First-principles data

Compound & Space group & Functional & Result \\
\hline
Li3AgCl4 & R3m & PET-OMat-S (machine-learned potential) & compression modulus 24 GPa \\
Cs2PdSe2 & No. 71 & PBEsol & average volume per atom 31.1 Å³ per atom \\